DFT results

According to r²SCAN, Ga$_{8}$S$_{9}$ [P$\bar{3}$m1, No. 164] has a magnetic moment of 0.00 μB per atom.
At the r²SCAN level, Cu$_{2}$AgS$_{2}$ [P$\bar{4}$2$_{1}$m, No. 113] shows a minimum plasma frequency over polarization directions of 1.93 eV, an integrated solar absorptance A$_{sol}$ of an optically flat surface of 67 %, a luminous transmittance in daylight (200 nm film) of 9 %, an optical reflectivity at a wavelength of 633 nm of 12 %, a plasmonic figure of merit −ε′/ε″ at 633 nm of 0.00 and an absolute reflectance anisotropy between polarizations at 633 nm of 2 points.
At the PBEsol, quasi-harmonic to first order level, Er2NiSn6 [Cmmm] shows an average α$_{L}$ (PBEsol, 300–1000 K) of 14.7 ppm/°C, an orientationally averaged linear TEC α at T = 300 K (GGA-PBEsol) of 14.3 ppm/°C, an average Grüneisen parameter at 300 K (PBEsol) of 1.76 and a PBEsol thermal pressure coefficient at 300 K of 3.09 MPa/K.
According to PET-MAD, in a cluster expansion on structures that the potential relaxed and DFT didn't, Sc4B3C [R-3m] (pair: B C) has a proportion of antisites at 1000 K predicted by a cluster expansion of machine learning interatomic potential energies of 0.0 % and an E$_{ord}$ (MLIP-CE) of 264 meV/atom.